{"formula": "interstitial Y atom in fluorinated silicate glass (SiOF) containing 7% F", "case": "total cell charge 0, mean over cells of the lowest-energy site", "xc": "DFT (r2SCAN)", "remark": "the glass is a bond-switching model; charge or spin leaves the guest in some cells", "electrons lost by Y according to Bader charge analysis [e]": 2.23, "net magnetic moment (spin) [Bohr magnetons]": 1}
{"formula": "hydroxyl-covered hexagonal La2O3(0001) bearing 10.0 OH groups per square nanometer", "case": "Cl atom (in Cl3Si; bonded to Si; one of 3 alike) of reacted SiCl4 (split into Cl3Si (on O) and Cl (on La)), surface concentration Γ = 0.83 nm⁻²", "xc": "r2SCAN ΔSCF on r2SCAN+rVV10 geometries", "remark": "not checked against measurements; one of several forms of this termination; the surface is metastable, as it has a lower form; other products may be lower; a little less sure, as it converged slowly", "Cl 2p3/2 binding energy shift relative to Cl bonded to Si in gas-phase SiCl4 [eV]": -2.90, "final-state contribution to the Cl 2p3/2 core-level shift relative to Cl bonded to Si in gas-phase SiCl4 [eV]": -1.04}
{"formula": "substitutional In at the Si site 5.0 Å below the Ni/Si-terminated NiSi(010) surface", "case": "cell edges b₀ < a₀ < c₀", "xc": "BEEF-vdW on rescaled rev-vdW-DF2 geometries", "remark": "the same calculation in rev-vdW-DF2 missed its lab check on pure metals", "energy change on replacing one silicon atom with indium drawn from gaseous InH3 less 3/2 H2, the removed atom going to solid silicon [eV]": -0.54}
{"formula": "*Co(CO)3 decomposition to *Co(CO)2 + *CO over the Si-terminated (111) facet of CoSi2 already covered by 2.7 Co adatoms per nm²", "case": "1.12 nm² of surface per periodic cell", "xc": "RPBE//rev-vdW-DF2", "reaction barrier measured from the adsorbed reactant [eV]": 0.12}
{"formula": "Al3Pt2", "sg": "P-3m1, no. 164", "xc": "PBEsol on rescaled r2SCAN geometries", "remark": "not checked against measurements", "bulk Sharvin conductance per unit area in the [1-210] direction at 300 K [×10¹⁵ S/m²]": 0.485}
{"formula": "amorphous oxide of Ga and Zn in the atomic ratio 5:1", "case": "Ga atom (bonded to 5 O; 3.91 Å from the defect) at an O vacancy (charge +2; the missing O was bonded to 3 Ga; nearest metals Ga at 1.9 Å, Ga at 2.6 Å, Ga at 2.8 Å, Ga at 3.0 Å and Ga at 3.0 Å)", "xc": "LAK on r2SCAN geometries", "remark": "such values missed their lab check; a learned potential made the glass; includes a lasting rearrangement of the glass", "⁷¹Ga C_Q [MHz]": -10.1}
{"formula": "*CH3C → *CH2C + *H over Ir(100)", "xc": "rev-vdW-DF2", "dTS(C-H), breaking bond [Å]": 1.53, "magnitude of the TS imaginary frequency with the slab atoms held fixed [cm-1]": 780, "net atomic Bader charges summed over the adsorbate in the transition state [e]": -0.30, "E_ZPE(TS) − E_ZPE(IS) [eV]": -0.12}
{"formula": "Ga vacancy near the GaN(1-100)/SiO2 interface", "case": "1.5 Å from the interface 2 plane, in GaN, coordinated to 4 N", "xc": "hybrid DFT (HSE06)", "remark": "one site in one model; the defect moves or rebonds away from this site; this method missed its lab check", "configuration coordinate displacement ΔQ for the +3/+1 transition [amu^½ Å]": 8.4}
{"formula": "one Sc atom on free-standing monolayer h-BN with a four-atom hole (one N and its three neighbours) whose 6 rim atoms are replaced by O", "xc": "r2SCAN+rVV10", "remark": "not checked against measurements; leaving the opening costs more", "Eb for penetration through the sheet, from the landing site [eV]": 0.24}
{"formula": "amorphous In-Ga-Zn oxide (In:Ga:Zn = 4:1:1)", "case": "O atom (neighbours In at 2.23 Å (which has 6 O), In at 2.23 Å (6 O), In at 2.23 Å (6 O)), defect-free, quenched sample 7", "xc": "DFT (r2SCAN)", "remark": "not checked against measurements; a learned potential made the glass", "initial-state oxygen 1s core-electron binding energy minus its mean value in the film without defects [eV]": -0.50}
{"formula": "hydroxylated anatase TiO2(001) surface (4.7 terminal OH/nm²)", "case": "P atom (bonded to 3 O and C) of intact adsorbed BuPO3H2, surface concentration Γ = 0.78 nm⁻²", "xc": "r2SCAN ΔSCF on r2SCAN+rVV10 geometries", "remark": "not checked against measurements; the real surface's full reconstruction is left out", "core-level P 2p3/2 binding-energy shift (relative to P bonded to 3 O and C in gaseous BuPO3H2) [eV]": -0.09, "initial-state part of the P 2p3/2 shift (relative to P bonded to 3 O and C in gaseous BuPO3H2) [eV]": 1.28, "final-state (screening) part of the P 2p3/2 shift (relative to P bonded to 3 O and C in gaseous BuPO3H2) [eV]": -1.37}
{"formula": "amorphous mixed oxide of indium, gallium and zinc in the atomic proportions 3:2:1", "case": "In atom (bonded to 6 O at 2.13 to 2.42 Å), quenched sample no. 6, free of defects", "xc": "DFT (r2SCAN)", "remark": "such values missed their lab check, which had only other elements; a learned potential made the glass", "C_Q(¹¹⁵In) [MHz]": -107, "asymmetry ηQ of the quadrupole coupling tensor": 0.71}
{"formula": "amorphous oxide of Ga and Zn in the atomic ratio 1:1", "case": "O atom (bonded to 2 Ga and 1 Zn; 3.19 Å from the defect) at an O vacancy (charge +2; the missing O was bonded to 2 Ga and 1 Zn; nearest metals Ga at 2.0 Å, Ga at 2.4 Å, Zn at 2.7 Å, Ga at 3.5 Å and Ga at 3.7 Å)", "xc": "DFT (r2SCAN)", "remark": "such values missed their lab check; a learned potential made the glass", "NQCC C_Q for ¹⁷O [MHz]": 6.13, "asymmetry ηQ of the quadrupole coupling tensor": 0.48}
{"formula": "F-43m 3C-SiC with 1.56% Pb occupancy of the C site (7.6×10²⁰ cm⁻³)", "case": "neutral dopants in a periodic supercell, undoped r2SCAN lattice parameters, without SOC", "xc": "DFT (r2SCAN)", "remark": "not checked against measurements", "theoretical ⟨E⟩ − E_VBM of the Pb p gap level [eV]": 1.04, "theoretical bottom of the Pb p level in the gap, above the valence band edge [eV]": 0.65, "theoretical upper edge of the Pb p gap level relative to the VBM [eV]": 1.33, "electron filling of the lead p level in the bandgap [%]": 100, "Pb site projection of the Pb p impurity level in the gap [%]": 31}
{"formula": "Si–O bond-breaking reaction of the SiO2 model cluster Si(OSiH3)(OH)F-OSiH3 with HF and H3PO4 in water", "case": "extra explicit H2O: 3, etchant: 1 mol/L, preassociated, mechanism: associative", "xc": "ωB97M-V/C-PCM//B3LYP-D4", "remark": "this method missed its lab check", "Gibbs energy change ΔG for forming the prereaction complex from the separated reactants at 25 °C [kJ mol⁻¹]": 28.4, "free energy of TS1 (Si–F formation with H transfer) relative to the isolated reactants at 25 °C [kJ mol⁻¹]": 39.7, "ΔG‡(TS2, H transfer) measured from the separated reactants at 25 °C [kJ mol⁻¹]": 47.5, "G_rel of intermediate 2 (adduct, 25 °C, reference: reactants at infinite separation) [kJ mol⁻¹]": 31.7, "Gibbs free energy of TS3 (Si-O bond cleavage) relative to the separated reactants at 25 °C [kJ mol⁻¹]": 40.8, "relative free energy of the product complex (PC) at 25 °C, with the sum of the isolated reactants set to zero [kJ mol⁻¹]": 24.6}
{"formula": "amorphous oxide of In and Zn in the atomic ratio 1:2", "case": "O atom (bonded to 2 In and 2 Zn at 1.99 to 2.29 Å), quenched sample no. 6, free of defects", "xc": "DFT (r2SCAN)", "remark": "such values missed their lab check; a learned potential made the glass; the sign means little, as η is near 1", "NQCC C_Q for ¹⁷O [MHz]": 0.78, "asymmetry ηQ of the quadrupole coupling tensor": 0.92}
{"formula": "clean Rh(111)", "case": "gain peak (mostly the umbrella of CH3 bonded to C) in the infrared difference spectrum (after less before, reacting groups only, field normal to the surface, 20 cm-1 line width) of the step ZnEt2 → ZnEt* + Et*, cell covering 1.0 square nanometres", "xc": "r2SCAN+rVV10", "remark": "not checked against measurements; the product may have lower forms", "per-cell gain in infrared absorption intensity, given as that of one equally tall line [km/mol]": 3.2}
{"formula": "clean Co(0001)", "case": "O atom (bonded to 3 Co of the surface) of the adsorbed product of the step OMe* → O* + CH3* (earlier: OMe is adsorbed alone), surface concentration Γ = 1.19 nm⁻²", "xc": "RPBE ΔSCF on r2SCAN+rVV10 geometries", "remark": "the product may have lower forms", "O 1s BE (vs. EF, one-point calibration to experiment) [eV]": 529.42}
{"formula": "extra W atom in organosilicate glass (SiCOH), CH2 bridge fraction 25%", "case": "EF halfway between the valence and conduction band edges", "xc": "PBEsol on r2SCAN geometries", "remark": "not checked against measurements; the glass is a bond-switching model; no lower charge was tried", "minimum-energy charge state q [e]": 0.00}
{"formula": "AlN(0001), with NH2 on three in four of the top Al atoms and NH3 on the rest", "case": "one impact of a neutral 50 eV Ar atom, incident along the normal, on a line that passes 0.88 Å from H 0.5 Å above the top and 0.77 Å from H 0.3 Å above the top, slab at 0 K", "xc": "DFT (r2SCAN)", "remark": "not checked against measurements; a longer run might end differently; one trajectory, not a mean", "E(relaxed slab) + E(departed species at rest) − E(initial slab) − E(free projectile) [eV]": 7.52}
{"formula": "interstitial O near the interface of SiO2 with the polar 4H-SiC faces, (0001) and (000-1)", "case": "depth 0.3 Å into 4H-SiC measured from interface 1, the (0001) Si face of 4H-SiC facing SiO2, 1 C and 1 Si bonding partners at charge 0, 2 Si at charge -2", "xc": "hybrid DFT (HSE06)", "remark": "one site in one model; a metastable level; its rebonding leaves an atom further out short of a bond; the defect moves or rebonds away from this site; its depth differs with its charge; this method missed its lab check; includes rebonding", "E_opt(-1 → -2) above EV of 4H-SiC [eV]": 2.52, "ionic relaxation energy in charge state -2 after a vertical transition from charge state -1 [eV]": 1.12, "configuration coordinate displacement ΔQ for the -1/-2 transition [amu^½ Å]": 13.3}
{"formula": "intermediate in the gas-phase oxidative addition of GeH4 to W(CO)5 to give WH(GeH3)(CO)5", "case": "singlet state, after bond formation but before bond cleavage", "xc": "ωB97X-D3(BJ)", "Ge–H distance (bond broken in the reaction) [Å]": 1.70, "Ge-H Mayer bond order (bond broken by the reaction)": 0.47, "distance between the W and Ge atoms that become bonded in the reaction [Å]": 2.78, "Mayer bond order of the W–Ge bond formed in the reaction": 0.47, "distance between the W and H atoms that become bonded in the reaction [Å]": 1.83, "Mayer bond order of the W–H bond formed in the reaction": 0.41}
{"formula": "amorphous In-Zn oxide (In:Zn = 1:3)", "case": "O atom (bonded to 1 In and 3 Zn; 2.84 Å from the defect) at an O vacancy (charge +2; the missing O was bonded to 2 In and 2 Zn; nearest metals In at 2.4 Å, In at 2.5 Å, Zn at 2.5 Å, Zn at 2.9 Å and Zn at 2.9 Å)", "xc": "LAK on r2SCAN geometries", "remark": "such values missed their lab check; a learned potential made the glass; the sign means little, as η is near 1", "NQCC C_Q for ¹⁷O [MHz]": 3.05}
{"formula": "silicon carbide (SiC)", "sg": "P6_3mc, no. 186", "case": "indium on the silicon sublattice at the Si core of a vacancy-type Frank partial, polytype 4H, Burgers vector b = 1/4[0001], line sense ⟨11-20⟩, fault lying in (0001), best core structure located, defects 12.3 Å apart along the core", "xc": "HSE06 on r2SCAN geometries", "remark": "not checked against measurements", "thermodynamically stable defect charge state at the core, midgap Fermi level [e]": 0.00, "equilibrium charge state q in the bulk for EF = E_VBM + Eg/2 [e]": -1, "Fermi level above the bulk VBM at which the defect at the core changes between charge states +1 and 0 [eV]": 1.36, "Fermi level above the bulk VBM at which the defect at the core changes between charge states 0 and -1 [eV]": 1.86, "0/-1 charge-state transition energy in the bulk crystal, away from the dislocation, referenced to the bulk valence band edge [eV]": 0.36}
{"formula": "hafnon (hafnium silicate)", "case": "substitutional Zr on the Si site (Zr_{Si}), using elemental reference phases for the atomic chemical potentials", "xc": "r2SCAN with HSE06 band edges", "remark": "not converged with the cell's size; not checked against measurements", "formation energy with the Fermi level at midgap [eV]": 1.18, "stable charge state q at midgap EF [e]": 0.00}
{"formula": "monoclinic gallium oxide", "case": "substitutional Ge on the Ga site complexed with substitutional Fe on the Ga site (Ge_{Ga}–Fe_{Ga}), charge +1, spin 5/2, on the Ga site with 4 O at a mean 1.84 Å and the Ga site with 6 O at a mean 2.00 Å, about C1 symmetry, nucleus: Ga with 4 O at 1.83 to 1.86 Å, 3.28 Å from the atom with the most spin", "xc": "DD-PBE0 on HSE06 geometries", "remark": "the isotropic part lacks core polarization", "Fermi contact term for ⁶⁹Ga [MHz]": 5.03, "Ga-69 dipolar hyperfine constant A_dip (A∥ = A_iso + 2A_dip) [MHz]": 0.80}
{"formula": "m-ZrO2 (001) slab in vacuum (P21/c, 6 cation layers)", "case": "2 Y_Zr and 1 V_O in a bare 2×1 cell of 54 Å², dopants in the first subsurface cation layer", "xc": "LDA on r2SCAN+rVV10 geometries", "remark": "not checked against measurements; includes a lasting rearrangement of the host", "solution energy E_sol with respect to C-type Y2O3 and monoclinic ZrO2 [eV per Y]": -0.101, "change in vacuum-level offset upon doping (face nearer the dopants minus far face) [eV]": -0.51}
{"formula": "bare amorphous Al2O3 surface", "case": "reaction AlCl3* + NH3(g) → AlCl3(NH3)* at a top Al atom (originally bonded to 3 O), simulation cell with a 1.11 nm² cross-section parallel to the surface", "xc": "ωB97M-V//r2SCAN+rVV10", "remark": "not checked against measurements; a state may be metastable; one patch of a glass that a learned potential made", "reaction energy of ligand uptake [eV]": -0.88}
{"formula": "Ge substituting for Al at the Σ5 (310)[001] symmetric tilt grain boundary in θ-CuAl2", "case": "0.91 nm² per solute atom", "xc": "DFT (PBEsol)", "remark": "not checked against measurements", "segregation energy at the most stable site, relative to a substitutional site in bulk CuAl2 (negative = favorable segregation) [eV]": -0.17}
{"formula": "hydroxylated α-cristobalite SiO2(101) (single silanols, 4.9 OH/nm²)", "case": "band of the bend of OH bonded to Si (mixed with the Si-O stretch of OH bonded to Si; motion of the slab's own bonds; the 3rd highest in wavenumber of 3 such; 2 modes per cell) at the reacting site before the step Hf-O-H* + HfCl4 → Hf-O-HfCl3* + HCl (earlier: HfCl4 binds at O-H and loses Cl as HCl, then H2O replaces the grafted group's Cl with OH, releasing HCl (three times)), cell covering 1.6 square nanometres", "xc": "DFT (PBEsol)", "remark": "not checked against measurements", "infrared intensity per cell for polarization perpendicular to the surface [km/mol]": 29}
{"formula": "amorphous Si40O70 cell representing SiOₓ at x = 1.75", "case": "reaction Si-Si + H2 → Si-H + H-Si of one molecule with one Si-Si bond, at one 2.33 Å bond picked for a low transition state and as typical, with the attacked Si bonded to 3 O and 1 Si, and the leaving Si to 2 O and 2 Si at angles of 103°, 113° and 114° to the bond", "xc": "r2SCAN on r2SCAN+rVV10 geometries", "remark": "the same calculation in r2SCAN+rVV10 missed its lab check on reaction energies; the glass is a bond-switching model", "ΔEr with respect to the isolated gas molecule and the empty glass host (exothermic if < 0) [eV]": 0.55}
{"formula": "Ba-substituted Pbca Hf0.5Zr0.5O2 (antipolar orthorhombic), Ba/(all cations) = 3.12%, compensating O vacancy site fraction = 1.56%", "case": "lattice-matched to the polar phase's (001) plane under 0% biaxial strain, own minimum-energy orientation, cation disorder from a single Zr16Hf15BaO63 SQS", "xc": "r2SCAN+rVV10", "remark": "not checked against measurements", "pseudocubic short-axis length [Å]": 5.043, "length of the middle pseudocubic axis [Å]": 5.087, "length of the longest pseudocubic cell edge [Å]": 5.272}